DFT results

DFT (r2SCAN) gives Ca6In5N (R-3c) an electric field gradient Vzz at Ca of -2.35 ×10²¹ V/m², an asymmetry parameter of the electric field gradient at Ca of 0.36, an unsigned quadrupole coupling constant (QCC) of Ca of 2.32 MHz, a highest Ca NQR frequency of 0.490 MHz, an electric field gradient Vzz at N of 0.21 ×10²¹ V/m² and an asymmetry parameter of the electric field gradient at N of 0.00.

DFT (r2SCAN) predicts that triclinic KSbIF3 (P-1, No. 2) has an electric field gradient Vzz at K of -1.11 ×10²¹ V/m², an asymmetry parameter of the electric field gradient at K of 0.70, an unsigned quadrupole coupling constant (QCC) of K of 1.62 MHz, a highest K NQR frequency of 0.873 MHz, an electric field gradient Vzz at Sb of -28.5 ×10²¹ V/m² and an asymmetry parameter of the electric field gradient at Sb of 0.35.

DFT (r2SCAN) predicts that rhombohedral ZnY2Se (R-3m, No. 166) has an electric field gradient Vzz at Y of 0.75 ×10²¹ V/m², an asymmetry parameter of the electric field gradient at Y of 0.00, an electric field gradient Vzz at Zn of -7.82 ×10²¹ V/m², an asymmetry parameter of the electric field gradient at Zn of 0.00, an unsigned quadrupole coupling constant (QCC) of Zn of 23.1 MHz and a highest Zn NQR frequency of 6.92 MHz.

DFT (r2SCAN) gives tetragonal PdMnSc2C (P4/mmm, No. 123) an electric field gradient Vzz at Sc of -9.35 ×10²¹ V/m², an asymmetry parameter of the electric field gradient at Sc of 0.24, an unsigned quadrupole coupling constant (QCC) of Sc of 49.8 MHz, a highest Sc NQR frequency of 10.6 MHz, an electric field gradient Vzz at Mn of -16.8 ×10²¹ V/m² and an asymmetry parameter of the electric field gradient at Mn of 0.03.

DFT (r2SCAN) gives La8CuAg2 (C2/m) an electric field gradient Vzz at Cu of -0.59 ×10²¹ V/m², an asymmetry parameter of the electric field gradient at Cu of 0.31, an unsigned quadrupole coupling constant (QCC) of Cu of 3.13 MHz, a highest Cu NQR frequency of 1.59 MHz, an electric field gradient Vzz at Ag of 8.87 ×10²¹ V/m² and an asymmetry parameter of the electric field gradient at Ag of 0.39.

DFT (r2SCAN) predicts that tetragonal FeZr2Ge2 (P4/mbm, No. 127) has an electric field gradient Vzz at Ge of 7.15 ×10²¹ V/m², an asymmetry parameter of the electric field gradient at Ge of 0.89, an unsigned quadrupole coupling constant (QCC) of Ge of 33.9 MHz and a highest Ge NQR frequency of 5.26 MHz.

DFT (r2SCAN) gives monoclinic Al9Ni3La2 (C2/c, No. 15) an electric field gradient Vzz at La of 1.58 ×10²¹ V/m², an asymmetry parameter of the electric field gradient at La of 0.65, an unsigned quadrupole coupling constant (QCC) of La of 7.88 MHz and a highest La NQR frequency of 1.61 MHz.

DFT (r2SCAN) predicts that tetragonal AlFeHf4 (P4/mcc, No. 124) has an electric field gradient Vzz at Hf of 16.2 ×10²¹ V/m², an asymmetry parameter of the electric field gradient at Hf of 0.65, an unsigned quadrupole coupling constant (QCC) of Hf of 1316 MHz, a highest Hf NQR frequency of 270 MHz, an electric field gradient Vzz at Fe of -5.29 ×10²¹ V/m² and an asymmetry parameter of the electric field gradient at Fe of 0.00.

r2SCAN+rVV10 predicts that MgCdZn2Se4 (I-42m) has an electric field gradient Vzz at Zn of 0.97 ×10²¹ V/m², an asymmetry parameter of the electric field gradient at Zn of 0.00, an unsigned quadrupole coupling constant (QCC) of Zn of 2.85 MHz, a highest Zn NQR frequency of 0.855 MHz, an electric field gradient Vzz at Se of -8.99 ×10²¹ V/m² and an asymmetry parameter of the electric field gradient at Se of 0.31.

DFT (r2SCAN) predicts that tetragonal In2Rh4Mg2B (I4/mmm, No. 139) has an electric field gradient Vzz at Mg of -1.16 ×10²¹ V/m², an asymmetry parameter of the electric field gradient at Mg of 0.00, an unsigned quadrupole coupling constant (QCC) of Mg of 5.59 MHz, a highest Mg NQR frequency of 1.68 MHz, an electric field gradient Vzz at Rh of 6.66 ×10²¹ V/m² and an asymmetry parameter of the electric field gradient at Rh of 0.03.

r2SCAN+rVV10 predicts that orthorhombic HgSmRbTe3 (Cmcm, No. 63) has an electric field gradient Vzz at Rb of -0.38 ×10²¹ V/m², an asymmetry parameter of the electric field gradient at Rb of 0.46, an unsigned quadrupole coupling constant (QCC) of Rb of 1.22 MHz and a highest Rb NQR frequency of 0.632 MHz.

DFT (r2SCAN) gives tetragonal Ga5IrMg (P4/mmm, No. 123) an electric field gradient Vzz at Mg of -1.76 ×10²¹ V/m², an asymmetry parameter of the electric field gradient at Mg of 0.00, an unsigned quadrupole coupling constant (QCC) of Mg of 8.46 MHz and a highest Mg NQR frequency of 2.54 MHz.

r2SCAN+rVV10 predicts that orthorhombic RbFrAs3 (Fmmm, No. 69) has an electric field gradient Vzz at Fr of 14.8 ×10²¹ V/m², an asymmetry parameter of the electric field gradient at Fr of 0.47, an electric field gradient Vzz at Rb of 3.18 ×10²¹ V/m², an asymmetry parameter of the electric field gradient at Rb of 0.02, an unsigned quadrupole coupling constant (QCC) of Rb of 10.3 MHz and a highest Rb NQR frequency of 5.14 MHz.

DFT (r2SCAN) gives Rb2RuF8 (C2/m) an electric field gradient Vzz at Rb of -4.70 ×10²¹ V/m², an asymmetry parameter of the electric field gradient at Rb of 0.44, an unsigned quadrupole coupling constant (QCC) of Rb of 15.2 MHz, a highest Rb NQR frequency of 7.82 MHz, an electric field gradient Vzz at Ru of -2.92 ×10²¹ V/m² and an asymmetry parameter of the electric field gradient at Ru of 0.21.

DFT (r2SCAN) predicts that CdAl4O7 (C2/c) has an electric field gradient Vzz at Cd of -4.25 ×10²¹ V/m² and an asymmetry parameter of the electric field gradient at Cd of 0.28.

DFT (r2SCAN) gives tetragonal InPdMg6 (P4/mmm, No. 123) an electric field gradient Vzz at Pd of -0.59 ×10²¹ V/m², an asymmetry parameter of the electric field gradient at Pd of 0.00, an unsigned quadrupole coupling constant (QCC) of Pd of 9.41 MHz, a highest Pd NQR frequency of 2.82 MHz, an electric field gradient Vzz at In of 3.60 ×10²¹ V/m² and an asymmetry parameter of the electric field gradient at In of 0.00.

DFT (r2SCAN) predicts that hexagonal AlV4C2P (P-6m2, No. 187) has an electric field gradient Vzz at P of -4.04 ×10²¹ V/m² and an asymmetry parameter of the electric field gradient at P of 0.00.

r2SCAN+rVV10 gives orthorhombic NiY4Te3 (Cmmm, No. 65) an electric field gradient Vzz at Ni of -2.52 ×10²¹ V/m², an asymmetry parameter of the electric field gradient at Ni of 0.28, an unsigned quadrupole coupling constant (QCC) of Ni of 9.87 MHz and a highest Ni NQR frequency of 5.00 MHz.

DFT (r2SCAN) predicts that ThAg2 (P6/mmm) has an electric field gradient Vzz at Th of 41.7 ×10²¹ V/m², an asymmetry parameter of the electric field gradient at Th of 0.00, an unsigned quadrupole coupling constant (QCC) of Th of 3134 MHz, a highest Th NQR frequency of 940 MHz, an electric field gradient Vzz at Ag of 12.0 ×10²¹ V/m² and an asymmetry parameter of the electric field gradient at Ag of 0.00.

DFT (r2SCAN) gives hexagonal FeNd4OS6 (P6_3mc, No. 186) an electric field gradient Vzz at Fe of 15.1 ×10²¹ V/m², an asymmetry parameter of the electric field gradient at Fe of 0.01, an electric field gradient Vzz at O of 0.96 ×10²¹ V/m², an asymmetry parameter of the electric field gradient at O of 0.10, an unsigned quadrupole coupling constant (QCC) of O of 0.596 MHz and a highest O NQR frequency of 0.178 MHz.

r2SCAN+rVV10 gives triclinic C13H15CuN3O6S (P-1, No. 2) an electric field gradient Vzz at Cu of -9.62 ×10²¹ V/m², an asymmetry parameter of the electric field gradient at Cu of 0.24, an unsigned quadrupole coupling constant (QCC) of Cu of 51.2 MHz, a highest Cu NQR frequency of 25.8 MHz, an electric field gradient Vzz at S of 1.22 ×10²¹ V/m² and an asymmetry parameter of the electric field gradient at S of 0.78.

DFT (r2SCAN) predicts that monoclinic WSb2O6 (P2_1, No. 4) has an electric field gradient Vzz at W of -25.9 ×10²¹ V/m² and an asymmetry parameter of the electric field gradient at W of 0.87.

DFT (r2SCAN) predicts that triclinic AlIn3Cu4Se8 (P1, No. 1) has an electric field gradient Vzz at Al of 0.053 ×10²¹ V/m², an asymmetry parameter of the electric field gradient at Al of 0.72, an unsigned quadrupole coupling constant (QCC) of Al of 0.186 MHz and a highest Al NQR frequency of 0.052 MHz.

r2SCAN+U gives monoclinic TcCuCa2O6 (P2_1/c, No. 14) an electric field gradient Vzz at Ca of -2.43 ×10²¹ V/m², an asymmetry parameter of the electric field gradient at Ca of 0.72, an unsigned quadrupole coupling constant (QCC) of Ca of 2.40 MHz, a highest Ca NQR frequency of 0.485 MHz, an electric field gradient Vzz at Cu of 14.3 ×10²¹ V/m² and an asymmetry parameter of the electric field gradient at Cu of 0.92.